adsorbed CH2CCH on the Si-terminated (011) surface of MnP-type RhSi (axis convention b < a < c) by optB88-vdW//rev-vdW-DF2 (remark: the same calculation in rev-vdW-DF2 missed its lab check) → ΔEf [CH4(g)/H2(g) reference] 3.59 eV
wurtzite AlN in P63mc, interstitial C, charge +2 by HSE06 (partly with r2SCAN force constants) + T-matrix (remark: not checked against measurements; the defect's scattering is probably a little low; a weak resonance can come from the cell's size; from a small supercell, whose images affect the defect strongly; rough, as a distortion around the defect is nearly unstable) → phonon frequency at the scattering resonance 3.0 THz
the gas-phase abstraction SiH2Cl2 + SiH3 → SiH2Cl + SiH3Cl by transition-state theory with Eckart tunneling on r2SCAN-D4//ωB97X-D3(BJ) → log₁₀ of the rate coefficient in cm³ molecule⁻¹ s⁻¹ at 100 °C in the high-pressure limit -22.2, log₁₀ of the rate coefficient in cm³ molecule⁻¹ s⁻¹ at 200 °C in the high-pressure limit -20.3, log₁₀ of the rate coefficient in cm³ molecule⁻¹ s⁻¹ at 300 °C in the high-pressure limit -19.0, log₁₀ of the rate coefficient in cm³ molecule⁻¹ s⁻¹ at 400 °C in the high-pressure limit -18.1
gas-phase reaction MoCp2 + HOSiH2OSiH2OH → MoH(OSiH2OSiH2OH)Cp2, second reactant: a molecular model of a pair of neighbouring silanols; surface modeled: silica by transition-state theory with Eckart tunneling on ωB97M-V//ωB97X-D3(BJ) (remark: not checked against measurements; a proton relay through the neighboring OH wasn't searched, and can be far lower; needs a change of spin, so may be far slower) → log10 of the singlet-channel high-pressure limiting rate coefficient in cm³ molecule⁻¹ s⁻¹ at 100 °C -19.6, log10 of the singlet-channel high-pressure limiting rate coefficient in cm³ molecule⁻¹ s⁻¹ at 200 °C -19.2, log10 of the singlet-channel high-pressure limiting rate coefficient in cm³ molecule⁻¹ s⁻¹ at 300 °C -18.8, log10 of the singlet-channel high-pressure limiting rate coefficient in cm³ molecule⁻¹ s⁻¹ at 400 °C -18.6
hydroxylated (0001) surface of α-quartz SiO2 with 9.7 geminal Si-OH groups per nm², etch step (*O)Si(OH)3 + H3PO4(g) → *OH + Si(OH)3(OPO(OH)2)(g) (H3PO4 breaking the last Si-O back bond; once the site has reacted with 1 H2O), in-plane cell area of 1.44 nm² by HSE06-D3(BJ)//r2SCAN+rVV10 with a CCSD(T) cluster correction (remark: r2SCAN+rVV10 missed its lab check on barriers; a barrierless path may exist; a higher saddle may lie on the way) → barrier height ΔE‡ above the adsorbed pre-reaction complex 1.62 eV, transition state energy ETS referenced to the free reactants 0.47 eV, reverse barrier from the adsorbed products 1.34 eV, overall activation energy (maximum energy rise from any state to any later state, desorption included) 1.72 eV
gaseous CoBr3 by PBE0-D3(BJ) → total dipole moment 0.00 D, HOMO level -8.37 eV, calculated HOMO-LUMO separation 3.42 eV, vibrational zero-point energy 7.1 kJ/mol, absolute entropy at 298 K (standard state) 369 J/(mol K), strongest infrared absorption peak, harmonic wavenumber 362 cm⁻¹
CoSi2 in Fm-3m, fluorite-type structure, in biaxial tension in (111), equal strains in the plane, free along its normal by DFT-r2SCAN (remark: past the first instability in r2SCAN) → d(Si–Si) of the most stretched bond at a biaxial strain of 18% 3.088 angstrom, d(Si–Si) of the most stretched bond at a biaxial strain of 20% 3.131 angstrom, d(Si–Si) of the most stretched bond at a biaxial strain of 22% 3.179 angstrom, d(Si–Si) of the most stretched bond at a biaxial strain of 24% 3.224 angstrom
the reaction TaF* + H* → Ta* + HF* on Si-terminated TaSi2(10-12) by r2SCAN+rVV10//rev-vdW-DF2 (remark: the same calculation in rev-vdW-DF2 missed its lab check; only an estimate, as no saddle converged; the top lies below the separated reactants or products) → E_act vs. separately adsorbed reactants 2.80 eV
β-silicon nitride, carbon–hydrogen defect pair (C(Si)–H(i)), total spin moment of 1 μB in the 0 charge state and 0 μB in the -1 charge state, with a metastable structure in the -1 charge state by HISS (remark: one charge is never the lowest (negative U); it has rearranged away from the named sites; such values missed their lab check) → reorganization energy in charge state 0, from the optimized geometry of charge state -1 1.63 eV, mean number of phonons emitted (Huang–Rhys factor) on relaxing in charge state 0 from the charge -1 geometry 24, effective vibrational energy ħΩ of the charge 0 state along the 0/-1 configuration coordinate 63 meV, reorganization energy in charge state -1, from the optimized geometry of charge state 0 1.16 eV, mean number of phonons emitted (Huang–Rhys factor) on relaxing in charge state -1 from the charge 0 geometry 14, effective vibrational energy ħΩ of the charge -1 state along the 0/-1 configuration coordinate 75 meV
amorphous 1:2:1 indium-gallium-zinc oxide, Zn atom (bonded to 4 O; 3.72 Å from the defect) at interstitial H (charge +1; as a hydroxyl; nearest metals In at 2.5 Å, Ga at 2.5 Å, In at 2.6 Å, Ga at 3.0 Å and Ga at 3.0 Å) by DFT-r2SCAN (remark: not checked against measurements; a learned potential made the glass; includes a lasting rearrangement of the glass; without the cell's charged background, about 0.2 eV higher per unit of positive charge; with the core hole its sign may differ) → initial-state zinc 1s core-electron binding energy minus its mean value in the film without defects -0.22 eV, initial-state ΔBE(Zn 1s) vs. the same atom without the defect 0.09 eV
junction of two fcc Ir(111) electrodes with 15.6 O atoms per nm² between them, bottom to top, close-packed rows parallel, leads twinned by LAK + Landauer transport (remark: the same calculation in r2SCAN missed its lab check on sharp joins of pure metals; an idealized interface; a lower structure may exist) → ASR (area-specific resistance) 0.881 fΩ m², mean reflection coefficient for electrons 62.1 %, ballistic Landauer conductance per unit area 0.7052 ×10¹⁵ S/m²
Ru-doped Σ19 (116)[1-10] symmetric tilt grain boundary of bcc Mo, solute coverage of 1.63 nm⁻² by DFT-PBEsol (remark: the same calculation in r2SCAN missed its lab check) → impurity segregation energy at its preferred segregation site, relative to its preferred site in bulk molybdenum (negative if bound) -1.11 eV
aqueous half-reaction [Sn(OH)(H2O)5]³⁺ + 2 e⁻ ⇌ [Sn(OH)(H2O)3]⁺ + 2 H2O by DLPNO-CCSD(T)/CBS//B3LYP-D4 plus ωB97M-V/SMD solvation with no outer waters and a literature proton hydration energy (remark: the same calculation in ωB97M-V/SMD missed its lab check; the method's mean absolute error on like measurements is 0.29 V) → E⁰ vs. standard hydrogen electrode 0.92 V
addition reaction WO2Cl2 + NH3 → WO(NH2)(OH)Cl2 in the gas phase by transition-state theory with Eckart tunneling on PBE0-D3(BJ)//ωB97X-D3(BJ) (remark: not checked against measurements; may be far slower at low pressure) → log₁₀ of the rate coefficient in cm³ molecule⁻¹ s⁻¹ at 100 °C in the high-pressure limit -21.9, log₁₀ of the rate coefficient in cm³ molecule⁻¹ s⁻¹ at 200 °C in the high-pressure limit -20.2, log₁₀ of the rate coefficient in cm³ molecule⁻¹ s⁻¹ at 300 °C in the high-pressure limit -19.1, log₁₀ of the rate coefficient in cm³ molecule⁻¹ s⁻¹ at 400 °C in the high-pressure limit -18.2
the gas-phase dissociative ionization e⁻ + ZrCl3(acac) → ZrCl2(acac) + Cl⁺ + 2 e⁻, acac: acetylacetonato by r2SCAN-D4//ωB97X-D3(BJ) (remark: not checked against measurements) → reaction threshold energy from thermochemistry at 0 K 17.14 eV
rutile TiO2 with 1 Mg_Ti and 1 V_O per 8-f.u. cell, most energetically favorable configuration examined, (101) film epitaxially constrained to the SnO2 lattice, symmetry P1 by DFT-PBEsol (remark: not checked against measurements; for one orientation of the dopants) → lowest zone-center optical phonon frequency of the 23-atom cell without LO-TO splitting 73 cm⁻¹, Gamma-point frequency of the top optical branch (23-atom cell, nonanalytic term omitted) 855 cm⁻¹
initially bare NiO(100) with 2.9 O per nm² removed and 2 Cl put in place of each, cell area 1.38 nm² by HSE06//r2SCAN+rVV10 (remark: a rebuilt layer, which a real surface needn't reach) → E_vac(modified) − E_vac(unmodified), each relative to the potential deep in the slab 1.72 eV
amorphous 1:1:4 indium-gallium-zinc oxide, Zn atom (bonded to 4 O at 1.89 to 2.13 Å), quenched sample no. 1, free of defects by DFT-r2SCAN (remark: such values missed their lab check; a learned potential made the glass; the sign means little, as η is near 1) → C_Q(⁶⁷Zn) -23.8 MHz, EFG asymmetry parameter η 0.94
excess Si atom in non-crystalline Ti38B25N37, relaxation started from the biggest holes in the network, averaged over sites by DFT-r2SCAN (remark: not checked against measurements; a learned potential made the glass) → E_sol (ref. bulk Si) 0.92 eV
OH on fluorinated TiO2(101) (anatase) carrying 5.2 terminal F and 5.2 bridging F per square nanometre, undissociated, 0.86 molecules/nm² by r2SCAN+rVV10 (remark: not checked against measurements) → E_ads (negative for stable adsorption) -0.31 eV
gas-phase dissociative ionization e⁻ + HfCl3(NHtBu) → HfCl3 + NHtBu⁺ (rearranged) + 2 e⁻ by B2GP-PLYP-D3(BJ)//ωB97X-D3(BJ) (remark: not checked against measurements) → reaction threshold energy from thermochemistry at 0 K 9.58 eV
bare (111) face of copper, (cyclopentadienyl)tris(dimethylamido)hafnium adsorbed on a full inhibitor layer of 3-hexyne (bound by hexyne → C6H9* + ½ H2; 2.7 per nm²), less one molecule per cell,, supercell area of 1.48 nm² by r2SCAN+rVV10 → nearest-neighbor distance from the molecule's H to surface Cu 2.81 angstrom, precursor Hf height above the top non-hydrogen atom of the undisturbed layer 2.1 angstrom, net Bader charge on the adsorbed molecule -0.02 e
a-GaZnO (Ga:Zn = 1:1), Ga atom (bonded to 4 O at 1.81 to 1.96 Å), quenched sample no. 1, free of defects by DFT-r2SCAN (remark: such values missed their lab check; a learned potential made the glass) → ⁷¹Ga quadrupolar coupling constant C_Q 24.6 MHz, EFG asymmetry parameter η 0.72
amorphous indium gallium oxide (In:Ga = 1:2 in atomic ratio) with interstitial hydrogen, charge state -1, H forms a hydroxyl on an O with two Ga neighbours (1.86, 1.90 Å), nearest other O 1.55 Å from H by DFT-r2SCAN (remark: a learned potential made the glass; this method's wavenumbers just missed their lab check) → O-H stretching frequency in the harmonic approximation 3014 cm⁻¹, R_O-H 0.999 angstrom, QTAIM charge of H 0.64 e